First-principles data

r2SCAN+rVV10 predicts that Hf(OMe)4 adsorbed on amorphous HfO2 with 6.7 OH per nm² (0.84 intact molecules per nm²) (remark: one small patch, and a learned potential made the glass) has a d_min(O_ads-Hf_surf) of 2.19 Å, a d_min(Hf_ads-O_surf) of 2.18 Å, a shortest donor-H-to-acceptor distance in O-H···O hydrogen bonds from the surface of 1.74 Å, a largest change in d(Hf–O) from the free to the adsorbed molecule of 0.300 Å and a largest change in d(C–O) from the free to the adsorbed molecule of 0.024 Å.
ωB97M-V//ωB97X-D3(BJ) gives the gas-phase dissociation InMeF(dmp) → InMeF + dmp (dmp: 3-dimethylaminopropyl) (remark: not checked against measurements) a BDE(0 K) of 3.38 eV.
r2SCAN+rVV10 gives a substrate-free ZrO2 film with a thickness of 8 cation layers, cut parallel to the (101) plane of the polar Pca21 crystal (top and bottom surfaces each with 3 adsorbed NH3 per 37 Å² cell, polar direction c) (remark: not checked against measurements; it may have no barrier to the lower form; only metastable) an effective coordination number in cation layer 7, counted from the positively polarized surface of 6.3 and an effective coordination number in cation layer 8, counted from the positively polarized surface of 6.4.
optB88-vdW//rev-vdW-DF2 predicts that RuH* + H* → Ru* + H2* on Ru(0001) (remark: this method puts whole depositions too far uphill) has a ΔrE for separately adsorbed species of 0.45 eV.
ωB97M-V//PBE0-D3(BJ) predicts that the gas-phase reaction Y(iPr-amd)3 + H2O → Y(OH)(iPr-amd)2 + HiPr-amd (iPr-amd: N,N'-diisopropylacetamidinato) (remark: not checked against measurements; the saddle lies below the separated products; the reactants first form a complex; the barrier from the reactants' complex may be much higher) has a single-step enthalpy barrier at 298 K from separated reactants of -48.6 kJ mol⁻¹, an activation Gibbs energy ΔG‡ at 298 K and 1 bar for a single step, with separated reactants as the zero of energy of 3 kJ mol⁻¹, an activation Gibbs energy ΔG‡ at 500 K and 1 bar for a single step, with separated reactants as the zero of energy of 37 kJ mol⁻¹ and an activation Gibbs energy ΔG‡ at 700 K and 1 bar for a single step, with separated reactants as the zero of energy of 71 kJ mol⁻¹.
r2SCAN ΔSCF on r2SCAN+rVV10 geometries predicts that a surface Mo atom (bonded to 10 Mo, and to Si and Cl of the adsorbate; 0.1 Å above the adsorbate-free surface's top heavy atom) beside reacted SiH2Cl2 (split into SiH2 (on Mo) and 2 × Cl (on Mo)) on adsorbate-free Mo(110) (at a coverage of 0.89/nm²) (remark: its lab check passed, but had no case like this; other products may be lower) has a BE(Mo 3d5/2) relative to the Fermi edge with single-line experimental calibration of 227.69 eV, a molybdenum 3d5/2 core-electron binding energy shift (ΔCEBE) from the same level in the substrate of -0.21 eV, a Mo 3d5/2 BE shift from the substrate line (initial-state part only) of -0.09 eV and a final-state (screening) contribution to the Mo 3d5/2 binding energy shift from the substrate line of -0.12 eV.
LAK on r2SCAN geometries predicts that an O atom (bonded to 2 In and 1 Ga; 2.70 Å from the defect) at an O vacancy (charge 0; the missing O was bonded to 2 In and 2 Ga; nearest metals Ga at 1.8 Å, In at 1.9 Å, Ga at 2.2 Å, In at 2.7 Å and Ga at 3.3 Å) in amorphous In-Ga oxide (In:Ga = 3:1) (remark: such values missed their lab check; a learned potential made the glass; it may ionize in a larger cell) has a ¹⁷O QCC (C_Q) of 3.98 MHz.
collision-limit rate theory on PW6B95-D3(BJ)//ωB97X-D3(BJ) predicts that the bimolecular gas-phase exchange Zn(CH3)2 + AlH3 → ZnH(CH3) + AlH2(CH3) (remark: not checked against measurements; no saddle was found, and the real rate may be far lower) has a log10 k∞ at 100 °C (upper limit, k∞ in cm³ molecule⁻¹ s⁻¹) of -9.3, a log10 k∞ at 200 °C (upper limit, k∞ in cm³ molecule⁻¹ s⁻¹) of -9.3, a log10 k∞ at 300 °C (upper limit, k∞ in cm³ molecule⁻¹ s⁻¹) of -9.2 and a log10 k∞ at 400 °C (upper limit, k∞ in cm³ molecule⁻¹ s⁻¹) of -9.2.
B2GP-PLYP-D3(BJ)//ωB97X-D3(BJ) predicts that gaseous i-C4H10 (name: isobutane) has an ionization energy without geometry relaxation of 11.48 eV and an IP_ad of 10.25 eV.
r2SCAN+rVV10 gives germanium and titanium co-doped tetragonal-phase ZrO2 (P42/nmc), at 3.12% and 3.12% of cation sites, respectively (cell and ions relaxed to zero stress, single Zr30GeTiO64 SQS cell) (remark: not checked against measurements) a shortest axis of the pseudocubic unit cell of 5.071 Å, a second-longest pseudocubic lattice parameter of 5.072 Å and a length of the longest pseudocubic cell edge of 5.205 Å.
r2SCAN-D4/SMD//B3LYP-D4 predicts that the aqueous cleavage of the Si-O bond of Si((CH2)3NH2)(OH)2-OSiH3 (a cluster model of a low-k film or a silane's monolayer) by F⁻ (3 further explicit waters, etchant at 1 mol/L, associative path) (remark: this method missed its lab check; the change with temperature is unreliable) has a lg(k/s⁻¹) per bond from Eyring theory at 80 °C and c(etchant) = 1 mol/L of 1.1.
RPBE predicts that the Σ9 (114)[1-10] symmetric tilt grain boundary in CsCl-type NiAl (remark: not checked against measurements) has a W_sep of 3.05 J/m^2.
scalar-relativistic r2SCAN predicts that a single gas-phase pair of neutral Li and Ti atoms (zero of energy at infinitely separated atoms, lowest electronic state obtained) (remark: not checked against measurements) has an interaction energy at a separation of 0.07 Å of 8449.0 eV, an interaction energy at a separation of 0.1 Å of 5010.1 eV, an interaction energy at a separation of 0.125 Å of 3537.8 eV, an interaction energy at a separation of 0.15 Å of 2630.9 eV, an interaction energy at a separation of 0.2 Å of 1595.3 eV and an interaction energy at a separation of 0.25 Å of 1030.0 eV.
HSE06 on r2SCAN+rVV10 geometries gives a substrate-free cubic CeO2 film (Fm-3m fluorite phase, (100) orientation, 6 cation layers) (1 H2O adsorbed on each surface per 29 Å² cell) (remark: not checked against measurements; sensitive to the arrangement of H; the k-mesh can miss a band edge) an electron affinity (EA) based on the bulk conduction band edge, averaged over the top and bottom surfaces of 3.90 eV.
PBEsol ΔSCF on r2SCAN+rVV10 geometries gives an N atom (bonded to 3 C, and to Ti of the surface) of intact adsorbed NMe3 on clean TiN(100) slab (at a coverage of 0.86/nm²) (remark: not checked against measurements; the hole is probably overscreened in this small cell) a core-level N 1s binding-energy shift (relative to N bonded to 3 C in gaseous NMe3, after adding the adsorbate-free surface's work function) of -0.60 eV.
PBEsol (partly with r2SCAN force constants) + T-matrix and Boltzmann transport gives Na replacing B (Na(B)) in cubic boron nitride (defect density 1e20 cm-3, +1 charge state, 3 unpaired spins, electron-phonon scattering not included) (remark: the same calculation in r2SCAN missed its lab check on dopants that give free carriers; the defect's scattering is probably a little low; leaves out scattering by the defect's spin or reorientation; from a small supercell, whose images affect the defect strongly) a κph at 300 K for a 20 nm phonon-boundary scattering length of 56.1 W/(m K), a κph at 300 K for a 100 nm phonon-boundary scattering length of 133 W/(m K) and a κph at 300 K for a 1000 nm phonon-boundary scattering length of 224 W/(m K).
ωB97M-V//ωB97X-D3(BJ) gives the gas-phase dissociation CFCl⁻ → CF + Cl⁻ (remark: not checked against measurements) a fragmentation energy at 0 K of 0.87 eV.
RPBE on rescaled r2SCAN geometries gives a suspended 0.97 nm diameter [110]-oriented nanowire of iridium (No. 225) (14 atoms per unit cell) (remark: functionals differ widely on its moments) a highest atom-resolved magnetic moment of 0.24 μ_B, a lowest signed atom-resolved magnetic moment (positive along the largest moment) of -0.01 μ_B and a Σμ_i over all atoms in the 14-atom cell of 1.60 μ_B.
r²SCAN predicts that an In atom (neighbours O at 2.08, 2.10, 2.17, 2.17 and 2.25 Å; nearest metal In at 2.98 Å; 2.09 Å from the defect) at an O vacancy (charge +1; the missing O was bonded to 2 In and 1 Ga; nearest metals In at 1.9 Å, In at 2.1 Å, Ga at 2.3 Å, In at 3.3 Å and In at 3.7 Å) in In-Ga-Zn oxide (amorphous, 3:1:2 metal atomic ratio) (remark: not checked against measurements; a learned potential made the glass; it may ionize in a larger cell; this method's Ga and In couplings were 30 to 70% too small in two measured radicals; the isotropic part lacks core polarization; this form is never the stable one in HSE06) has an isotropic part of the ¹¹⁵In hyperfine tensor of 962 MHz, a smallest-magnitude eigenvalue of the In-115 hyperfine matrix of 914 MHz, an intermediate-magnitude principal value of the ¹¹⁵In hyperfine tensor of 918 MHz and a principal value of A(¹¹⁵In) with the largest magnitude of 1054 MHz.
r²SCAN gives an In atom (bonded to 6 O; 2.87 Å from the defect) at an O vacancy (charge +2; the missing O was bonded to 4 In; nearest metals In at 2.1 Å, In at 2.2 Å, In at 2.6 Å, In at 2.9 Å and In at 3.5 Å) in amorphous In-Ga-Zn oxide (In:Ga:Zn = 2:1:1) (remark: not checked against measurements; a learned potential made the glass; without the cell's charged background, about 0.2 eV higher per unit of positive charge; with the core hole its sign may differ) an initial-state In 1s binding energy relative to the average for indium in the defect-free film of 0.43 eV and an initial-state chemical shift of the In 1s XPS binding energy from the same atom's defect-free value of 0.16 eV.
B3LYP-D4/C-PCM with no outer waters predicts that Bi(H2O)8³⁺ (aq) (square antiprismatic, singlet) has a highest harmonic frequency of 3816 cm-1.
r²SCAN gives a H interstitial complexed with Al replacing Si (H(i)–Al(Si)) in quartz (silicon(IV) oxide) (No. 154) (defect charge of 0) an average Bader charge of 2 Si atoms 3.9 Å from the defect center of 3.23 e.
r2SCAN+rVV10 gives the reaction Ru(tmm)(CO)3 → Ru(tmm)(CO)2* + CO* (Ru(tmm)(CO)3 = tricarbonyl(trimethylenemethane)ruthenium) at a full inhibitor layer of benzenethiol (bound by PhSH → C6H5S* + ½ H2; 5.4 per nm²), less one molecule per cell, on clean copper (111) surface (in-plane cell area 1.48 nm²) (remark: not checked against measurements; a higher saddle may lie on the way; a lower path may exist; the inhibitors move aside, over an unknown barrier) a transition-state energy referenced to the reactants at infinite separation of 2.90 eV, an Ea from the adsorbed state of 3.34 eV and a TS energy on the inhibited surface relative to that on the uninhibited surface, each at its best site of 3.65 eV.
B2GP-PLYP-D3(BJ)//ωB97X-D3(BJ) predicts that the gas-phase bond fission of ClCN yielding CCl + N (parent molecule: cyanogen chloride) (remark: not checked against measurements) has a BDE(0 K) of 7.91 eV.
PBEsol on r2SCAN geometries gives Pt in solid solution in copper dialuminide (No. 140) (rich conditions defined by equilibrium with the elemental solids or by vacancy formation energies falling to zero, other intermetallic or compound phases disregarded) (remark: the same calculation in r2SCAN missed its lab check; this route is in doubt) an equilibrium activation energy for diffusion by the Al vacancy mechanism, relative to its most stable site (Cu-rich limit) of 2.51 eV and an equilibrium Ea for Al-vacancy-assisted diffusion from the ground-state site, Al-rich of 3.55 eV.
r²SCAN gives an O atom (bonded to 2 In and 2 Zn; 3.64 Å from the defect) at an O vacancy (charge 0; the missing O was bonded to 3 In and 1 Zn; nearest metals In at 1.7 Å, Zn at 1.8 Å, In at 2.2 Å, In at 3.0 Å and In at 3.3 Å) in amorphous In-Zn oxide (In:Zn = 2:1) (remark: not checked against measurements; a learned potential made the glass; it may ionize in a larger cell; with the core hole its sign may differ) an initial-state O 1s binding energy relative to the average for oxygen in the defect-free film of -0.02 eV and an initial-state chemical shift of the O 1s XPS binding energy from the same atom's defect-free value of -0.10 eV.
HSE06 (relaxed in HSE06) gives oxygen vacancy point defect in non-crystalline Ga2O3 (simulation cell of 180 atoms, sample ID 6, Fermi level at the conduction band bottom, energies vs. ½O2) (remark: a learned potential made the glass; not checked against measurements; corrected for the glass's own relaxation) an E_f + Em (lowest formation energy, long-range migration barrier), q = +2 of 5.22 eV.
PBE0-D3(BJ)//ωB97X-D3(BJ) gives gaseous ZrF4(PMe3) (name: tetrafluoro(trimethylphosphine)zirconium) (remark: not checked against measurements; the ion is at best metastable; a dipole-bound anion wouldn't show in this basis) an EA_adiab of -0.03 eV.
scalar-relativistic CCSD(T) gives a single gas-phase pair of neutral Pd and Ba atoms (lowest-lying state found, central collision (b = 0), energy in the centre-of-mass frame) (remark: not checked against measurements) a minimum interatomic separation R_min in a collision at 1 eV of 1.906 Å, a minimum interatomic separation R_min in a collision at 3 eV of 1.829 Å, a minimum interatomic separation R_min in a collision at 10 eV of 1.670 Å, a minimum interatomic separation R_min in a collision at 30 eV of 1.467 Å, a minimum interatomic separation R_min in a collision at 100 eV of 1.214 Å and a minimum interatomic separation R_min in a collision at 300 eV of 0.982 Å.
ωB97X-D3(BJ) predicts that gaseous HfCl2I⁻ (singlet, anion of: dichloroiodohafnium) has a Hirshfeld charge on Hf of -0.04 e, a Hirshfeld charge per Cl atom of -0.32 e and a Hirshfeld charge on I of -0.33 e.
rev-vdW-DF2//r2SCAN+rVV10 predicts that the reaction H* + Br* → HBr(g) (recombinative desorption) at neighbouring atoms of two dimers in one row (Si-H and Ge-Br) on otherwise H-saturated Si(001)(2×1) (in-plane supercell area 2.36 nm²) (remark: r2SCAN+rVV10 missed its lab check on barriers; no saddle was found) has an activation energy Ea of 2.77 eV.
HSE06 on r2SCAN geometries predicts that an O atom (bonded to 3 Ga; 2.52 Å from the defect) at an O vacancy holding two H (charge +2; as one H on metal and a hydroxyl; the missing O was bonded to 3 Ga; nearest metals Ga at 2.0 Å, Ga at 2.2 Å, Ga at 2.6 Å, Ga at 3.2 Å and Ga at 3.4 Å) in a-InGaO (In:Ga = 1:5) (remark: such values missed their lab check; a learned potential made the glass) has a ¹⁷O QCC (C_Q) of 5.87 MHz.